Relaxed structures from a DFT study of the etch step (*Ge)2(*SiH)Ge• + COF2(g) → (*Ge)2(*SiH)GeF + COF(g) (the dangling bond taking F from COF2) on Si0.5Ge0.5(100)-(2×1), with one H on each dimer atom

They can include metastable forms, forms that only their symmetry keeps from distorting, and reference structures, such as a clean host or a free molecule. Many lattices were held, and may come from another functional. Learned potentials proposed many of the starting structures, and made any amorphous part.

A slab (1 C, 2 F, 28 Ge, 23 H, 1 O and 28 Si atoms, net moment 1 μB), relaxed in r2SCAN+rVV10 with the first 32 atoms held:
83
Lattice="11.0667 0 0 0 11.0667 0 0 0 25" pbc="T T F"
H 3.598 0.842 6.015
H 9.121 0.841 6.005
H 4.704 1.916 6.021
H 10.257 1.954 6.036
H 0.807 3.582 6.037
H 6.372 3.599 6.016
H 1.93 4.685 6.029
H 7.483 4.721 6.046
H 9.133 6.326 6.044
H 3.584 6.371 6
H 4.724 7.489 6.036
H 10.237 7.505 6.044
H 0.831 9.102 6.049
H 6.342 9.119 6.042
H 1.928 10.234 6.016
H 7.467 10.225 6.018
Ge 2.767 0 6.959
Ge 8.3 0 6.959
Si 0 2.767 6.959
Ge 5.533 2.767 6.959
Ge 2.767 5.533 6.959
Si 8.3 5.533 6.959
Si 0 8.3 6.959
Si 5.533 8.3 6.959
Si 1.383 1.383 8.343
Ge 6.917 1.383 8.343
Si 4.15 4.15 8.343
Ge 9.683 4.15 8.343
Si 1.383 6.917 8.343
Si 6.917 6.917 8.343
Ge 4.15 9.683 8.343
Ge 9.683 9.683 8.343
Si 2.723 2.808 9.673
Si 0.053 5.51 9.705
Ge 5.533 5.534 9.73
Ge 2.753 8.28 9.746
Si 8.256 8.3 9.688
Si 5.547 11.051 9.719
Ge 11.063 0.048 9.764
Ge 8.333 2.743 9.795
Ge 4.114 1.386 10.996
Ge 9.664 6.896 10.991
Si 1.363 4.121 11.135
Si 6.937 4.167 11.074
Si 1.397 9.707 11.062
Si 9.72 1.404 11.241
Ge 4.157 6.919 11.231
Ge 6.906 9.668 11.17
Ge 5.532 2.789 12.383
Si 8.271 5.546 12.377
Ge 11.05 8.327 12.363
Si 2.762 11.059 12.369
Si 0.042 2.762 12.596
Ge 2.72 5.485 12.618
Si 5.536 8.311 12.644
Ge 8.345 11.059 12.64
Si 1.457 1.284 13.846
Si 4.081 9.774 13.838
Ge 6.833 1.428 13.945
Ge 9.638 4.235 13.874
Si 6.98 6.851 13.853
Ge 1.28 6.982 13.926
Si 9.782 9.61 13.92
Ge 4.21 4.079 13.968
Si 4.994 0.446 15.116
Si 6.046 5.099 15.118
Si 10.52 6.062 15.148
Ge 8.792 7.791 15.131
Ge 2.268 8.865 15.123
Si 0.513 10.581 15.082
Ge 3.261 2.17 15.168
Ge 7.759 3.334 15.171
H 5.351 0.023 16.502
H 5.705 5.514 16.51
H 10.868 5.692 16.548
H 0.179 10.951 16.485
H 2.854 2.506 16.618
H 8.365 8.169 16.568
H 2.671 8.522 16.576
O 11.026 2.745 16.7
C 10.231 2.686 17.564
F 9.558 1.616 17.93
F 9.878 3.674 18.359

A slab (1 C, 2 F, 28 Ge, 23 H, 1 O and 28 Si atoms, net moment 1 μB), relaxed in r2SCAN+rVV10 with the first 32 atoms held:
83
Lattice="11.0667 0 0 0 11.0667 0 0 0 25" pbc="T T F"
H 3.598 0.842 6.015
H 9.121 0.841 6.005
H 4.704 1.916 6.021
H 10.257 1.954 6.036
H 0.807 3.582 6.037
H 6.372 3.599 6.016
H 1.93 4.685 6.029
H 7.483 4.721 6.046
H 9.133 6.326 6.044
H 3.584 6.371 6
H 4.724 7.489 6.036
H 10.237 7.505 6.044
H 0.831 9.102 6.049
H 6.342 9.119 6.042
H 1.928 10.234 6.016
H 7.467 10.225 6.018
Ge 2.767 0 6.959
Ge 8.3 0 6.959
Si 0 2.767 6.959
Ge 5.533 2.767 6.959
Ge 2.767 5.533 6.959
Si 8.3 5.533 6.959
Si 0 8.3 6.959
Si 5.533 8.3 6.959
Si 1.383 1.383 8.343
Ge 6.917 1.383 8.343
Si 4.15 4.15 8.343
Ge 9.683 4.15 8.343
Si 1.383 6.917 8.343
Si 6.917 6.917 8.343
Ge 4.15 9.683 8.343
Ge 9.683 9.683 8.343
Si 2.724 2.807 9.673
Si 0.053 5.51 9.705
Ge 5.532 5.534 9.732
Ge 2.752 8.28 9.746
Si 8.257 8.298 9.686
Si 5.548 11.05 9.718
Ge 11.063 0.048 9.766
Ge 8.332 2.743 9.795
Ge 4.114 1.387 10.994
Ge 9.664 6.896 10.991
Si 1.364 4.12 11.134
Si 6.936 4.167 11.075
Si 1.397 9.706 11.065
Si 9.72 1.406 11.242
Ge 4.155 6.919 11.232
Ge 6.906 9.665 11.167
Ge 5.534 2.778 12.382
Si 8.279 5.543 12.376
Ge 11.051 8.324 12.367
Si 2.761 11.062 12.37
Si 0.046 2.761 12.598
Ge 2.715 5.485 12.62
Si 5.534 8.314 12.643
Ge 8.348 11.052 12.636
Si 6.982 6.853 13.846
Si 4.077 9.775 13.839
Si 1.455 1.282 13.85
Ge 6.817 1.399 13.944
Ge 9.662 4.25 13.877
Ge 1.277 6.981 13.936
Si 9.783 9.609 13.922
Ge 4.204 4.073 13.96
Si 4.981 0.441 15.132
Ge 7.73 3.354 15.086
Si 6.023 5.117 15.114
Ge 8.788 7.794 15.135
Ge 2.266 8.867 15.127
Si 0.508 10.582 15.088
Ge 3.255 2.172 15.175
Si 10.518 6.07 15.172
O 11.039 2.723 16.449
H 5.338 0.015 16.515
H 5.728 5.488 16.527
H 0.168 10.964 16.486
H 2.853 2.52 16.622
H 10.856 5.697 16.573
H 8.349 8.175 16.565
H 2.678 8.521 16.575
F 8.12 3 16.793
C 10.498 2.704 17.492
F 10.137 1.635 18.183

A slab (1 C, 2 F, 28 Ge, 23 H, 1 O and 28 Si atoms, net moment 1 μB), relaxed in r2SCAN+rVV10 with the first 32 atoms held:
83
Lattice="11.0667 0 0 0 11.0667 0 0 0 25" pbc="T T F"
H 3.598 0.842 6.015
H 9.121 0.841 6.005
H 4.704 1.916 6.021
H 10.257 1.954 6.036
H 0.807 3.582 6.037
H 6.372 3.599 6.016
H 1.93 4.685 6.029
H 7.483 4.721 6.046
H 9.133 6.326 6.044
H 3.584 6.371 6
H 4.724 7.489 6.036
H 10.237 7.505 6.044
H 0.831 9.102 6.049
H 6.342 9.119 6.042
H 1.928 10.234 6.016
H 7.467 10.225 6.018
Ge 2.767 0 6.959
Ge 8.3 0 6.959
Si 0 2.767 6.959
Ge 5.533 2.767 6.959
Ge 2.767 5.533 6.959
Si 8.3 5.533 6.959
Si 0 8.3 6.959
Si 5.533 8.3 6.959
Si 1.383 1.383 8.343
Ge 6.917 1.383 8.343
Si 4.15 4.15 8.343
Ge 9.683 4.15 8.343
Si 1.383 6.917 8.343
Si 6.917 6.917 8.343
Ge 4.15 9.683 8.343
Ge 9.683 9.683 8.343
Si 2.725 2.807 9.674
Si 0.054 5.509 9.705
Ge 5.532 5.535 9.728
Ge 2.753 8.28 9.746
Si 8.257 8.299 9.688
Si 5.55 11.048 9.718
Ge 11.065 0.047 9.763
Ge 8.335 2.741 9.794
Ge 4.115 1.381 10.994
Ge 9.667 6.897 10.992
Si 1.366 4.121 11.136
Si 6.938 4.167 11.07
Si 1.397 9.706 11.063
Si 9.722 1.402 11.239
Ge 4.16 6.92 11.23
Ge 6.907 9.666 11.171
Ge 5.53 2.791 12.377
Si 8.269 5.549 12.373
Ge 11.052 8.328 12.366
Si 2.761 11.058 12.37
Si 0.045 2.759 12.593
Ge 2.721 5.487 12.619
Si 5.536 8.311 12.646
Ge 8.349 11.056 12.639
Si 1.459 1.284 13.848
Si 4.081 9.773 13.839
Ge 6.832 1.425 13.936
Ge 9.639 4.234 13.863
Si 6.982 6.851 13.854
Ge 1.282 6.983 13.928
Si 9.785 9.61 13.924
Ge 4.211 4.08 13.968
Si 4.996 0.446 15.113
Si 6.051 5.095 15.116
Si 10.521 6.056 15.143
Ge 8.795 7.788 15.132
Ge 2.27 8.866 15.127
Si 0.515 10.581 15.086
Ge 3.263 2.17 15.17
Ge 7.761 3.331 15.157
H 5.362 0.023 16.496
H 5.717 5.501 16.512
H 10.866 5.684 16.542
H 0.18 10.956 16.488
H 2.861 2.505 16.621
H 8.369 8.159 16.57
H 2.674 8.523 16.58
O 11.063 2.787 16.726
C 10.226 2.712 17.549
F 9.59 1.618 17.911
F 9.784 3.701 18.296

A slab (1 C, 2 F, 28 Ge, 23 H, 1 O and 28 Si atoms, net moment 1 μB), relaxed in r2SCAN+rVV10 with the first 32 atoms held:
83
Lattice="11.0667 0 0 0 11.0667 0 0 0 25" pbc="T T F"
H 3.598 0.842 6.015
H 9.121 0.841 6.005
H 4.704 1.916 6.021
H 10.257 1.954 6.036
H 0.807 3.582 6.037
H 6.372 3.599 6.016
H 1.93 4.685 6.029
H 7.483 4.721 6.046
H 9.133 6.326 6.044
H 3.584 6.371 6
H 4.724 7.489 6.036
H 10.237 7.505 6.044
H 0.831 9.102 6.049
H 6.342 9.119 6.042
H 1.928 10.234 6.016
H 7.467 10.225 6.018
Ge 2.767 0 6.959
Ge 8.3 0 6.959
Si 0 2.767 6.959
Ge 5.533 2.767 6.959
Ge 2.767 5.533 6.959
Si 8.3 5.533 6.959
Si 0 8.3 6.959
Si 5.533 8.3 6.959
Si 1.383 1.383 8.343
Ge 6.917 1.383 8.343
Si 4.15 4.15 8.343
Ge 9.683 4.15 8.343
Si 1.383 6.917 8.343
Si 6.917 6.917 8.343
Ge 4.15 9.683 8.343
Ge 9.683 9.683 8.343
Si 2.726 2.808 9.674
Si 0.055 5.511 9.705
Ge 5.532 5.534 9.729
Ge 2.753 8.278 9.746
Si 8.257 8.3 9.689
Si 5.55 11.048 9.719
Ge 11.063 0.046 9.763
Ge 8.332 2.741 9.793
Ge 4.115 1.383 10.994
Ge 9.668 6.898 10.992
Si 1.37 4.126 11.134
Si 6.934 4.163 11.073
Si 1.395 9.703 11.061
Si 9.715 1.399 11.237
Ge 4.16 6.92 11.232
Ge 6.905 9.666 11.173
Ge 5.527 2.79 12.388
Si 8.266 5.55 12.369
Ge 11.052 8.327 12.37
Si 2.763 11.054 12.362
Si 0.045 2.759 12.577
Ge 2.726 5.489 12.627
Ge 8.341 11.056 12.645
Si 5.535 8.311 12.65
Si 1.459 1.287 13.827
Ge 9.645 4.234 13.847
Si 4.078 9.779 13.84
Si 6.981 6.847 13.856
Ge 1.287 6.989 13.938
Si 9.781 9.609 13.926
Ge 6.827 1.425 13.951
Ge 4.213 4.081 13.982
Si 4.984 0.447 15.128
Si 6.062 5.091 15.126
Si 10.524 6.049 15.141
Ge 8.796 7.783 15.136
Ge 2.265 8.882 15.136
Si 0.505 10.599 15.08
Ge 3.248 2.172 15.175
Ge 7.784 3.33 15.154
H 5.738 5.505 16.52
H 10.86 5.635 16.534
H 0.157 11.019 16.47
H 5.342 11.066 16.503
H 2.796 2.503 16.611
H 8.371 8.152 16.575
H 2.67 8.542 16.589
O 5.564 2.705 17.86
F 7.308 1.4 18.299
C 6.643 2.536 18.294
F 7.389 3.441 18.891

A slab (1 C, 2 F, 28 Ge, 23 H, 1 O and 28 Si atoms, net moment 1 μB), relaxed in r2SCAN+rVV10 with the first 32 atoms held:
83
Lattice="11.0667 0 0 0 11.0667 0 0 0 25" pbc="T T F"
H 3.598 0.842 6.015
H 9.121 0.841 6.005
H 4.704 1.916 6.021
H 10.257 1.954 6.036
H 0.807 3.582 6.037
H 6.372 3.599 6.016
H 1.93 4.685 6.029
H 7.483 4.721 6.046
H 9.133 6.326 6.044
H 3.584 6.371 6
H 4.724 7.489 6.036
H 10.237 7.505 6.044
H 0.831 9.102 6.049
H 6.342 9.119 6.042
H 1.928 10.234 6.016
H 7.467 10.225 6.018
Ge 2.767 0 6.959
Ge 8.3 0 6.959
Si 0 2.767 6.959
Ge 5.533 2.767 6.959
Ge 2.767 5.533 6.959
Si 8.3 5.533 6.959
Si 0 8.3 6.959
Si 5.533 8.3 6.959
Si 1.383 1.383 8.343
Ge 6.917 1.383 8.343
Si 4.15 4.15 8.343
Ge 9.683 4.15 8.343
Si 1.383 6.917 8.343
Si 6.917 6.917 8.343
Ge 4.15 9.683 8.343
Ge 9.683 9.683 8.343
Si 2.725 2.808 9.674
Si 0.053 5.511 9.705
Ge 5.531 5.536 9.729
Ge 2.753 8.279 9.746
Si 8.256 8.3 9.689
Si 5.55 11.048 9.719
Ge 11.065 0.046 9.764
Ge 8.333 2.741 9.794
Ge 4.116 1.383 10.994
Ge 9.667 6.899 10.993
Si 1.369 4.126 11.133
Si 6.937 4.167 11.071
Si 1.397 9.705 11.063
Si 9.717 1.399 11.237
Ge 4.16 6.922 11.234
Ge 6.904 9.665 11.174
Ge 5.531 2.79 12.381
Si 8.269 5.55 12.373
Ge 11.052 8.328 12.371
Si 2.766 11.054 12.367
Si 0.045 2.76 12.58
Ge 2.723 5.491 12.623
Ge 8.344 11.053 12.643
Si 5.536 8.311 12.655
Si 1.459 1.286 13.83
Si 4.078 9.777 13.849
Ge 6.828 1.422 13.943
Ge 9.644 4.233 13.854
Si 6.984 6.847 13.862
Ge 1.285 6.989 13.938
Si 9.782 9.608 13.928
Ge 4.215 4.084 13.97
Si 4.99 0.451 15.126
Ge 7.774 3.325 15.15
Si 6.058 5.088 15.125
Si 10.526 6.048 15.146
Ge 8.798 7.782 15.143
Ge 2.262 8.88 15.142
Si 0.504 10.6 15.085
Ge 3.255 2.176 15.165
H 5.35 0.036 16.512
H 5.727 5.49 16.523
H 10.873 5.639 16.537
H 0.155 11.021 16.473
H 2.821 2.514 16.608
H 8.372 8.153 16.581
H 2.665 8.538 16.594
F 8.38 5.159 18.216
F 9.227 3.229 18.508
C 8.094 3.902 18.504
O 7.028 3.472 18.74

A slab (1 C, 2 F, 28 Ge, 23 H, 1 O and 28 Si atoms, net moment 1 μB), relaxed in r2SCAN+rVV10 with the first 32 atoms held:
83
Lattice="11.0667 0 0 0 11.0667 0 0 0 25" pbc="T T F"
H 3.598 0.842 6.015
H 9.121 0.841 6.005
H 4.704 1.916 6.021
H 10.257 1.954 6.036
H 0.807 3.582 6.037
H 6.372 3.599 6.016
H 1.93 4.685 6.029
H 7.483 4.721 6.046
H 9.133 6.326 6.044
H 3.584 6.371 6
H 4.724 7.489 6.036
H 10.237 7.505 6.044
H 0.831 9.102 6.049
H 6.342 9.119 6.042
H 1.928 10.234 6.016
H 7.467 10.225 6.018
Ge 2.767 0 6.959
Ge 8.3 0 6.959
Si 0 2.767 6.959
Ge 5.533 2.767 6.959
Ge 2.767 5.533 6.959
Si 8.3 5.533 6.959
Si 0 8.3 6.959
Si 5.533 8.3 6.959
Si 1.383 1.383 8.343
Ge 6.917 1.383 8.343
Si 4.15 4.15 8.343
Ge 9.683 4.15 8.343
Si 1.383 6.917 8.343
Si 6.917 6.917 8.343
Ge 4.15 9.683 8.343
Ge 9.683 9.683 8.343
Si 2.725 2.808 9.675
Si 0.054 5.511 9.705
Ge 5.532 5.535 9.729
Ge 2.754 8.279 9.746
Si 8.257 8.299 9.69
Si 5.55 11.048 9.718
Ge 11.065 0.045 9.764
Ge 8.334 2.741 9.793
Ge 4.116 1.383 10.994
Ge 9.666 6.896 10.993
Si 1.367 4.125 11.135
Si 6.938 4.166 11.07
Si 1.397 9.704 11.064
Si 9.718 1.399 11.237
Ge 4.161 6.922 11.232
Ge 6.905 9.665 11.173
Ge 5.533 2.789 12.379
Si 8.269 5.547 12.374
Ge 11.053 8.325 12.37
Si 2.766 11.054 12.368
Si 0.042 2.761 12.583
Ge 2.724 5.49 12.621
Ge 8.343 11.056 12.642
Si 5.537 8.31 12.653
Si 1.462 1.291 13.832
Si 4.081 9.777 13.846
Ge 6.833 1.43 13.945
Ge 9.638 4.228 13.861
Si 6.984 6.847 13.86
Ge 1.286 6.985 13.939
Si 9.779 9.605 13.924
Ge 4.217 4.083 13.966
Si 4.992 0.453 15.12
Si 6.058 5.089 15.124
Si 10.526 6.044 15.147
Ge 8.8 7.78 15.141
Ge 2.268 8.875 15.138
Si 0.511 10.59 15.068
Ge 3.259 2.179 15.167
Ge 7.775 3.324 15.179
H 5.353 0.034 16.505
H 5.715 5.499 16.516
H 10.867 5.636 16.54
H 0.163 10.988 16.465
H 2.832 2.521 16.608
H 8.375 8.154 16.579
H 2.663 8.543 16.595
F 9.905 1.99 17.896
C 10.959 1.519 18.532
O 0.957 2.012 18.567
F 10.598 0.404 19.133
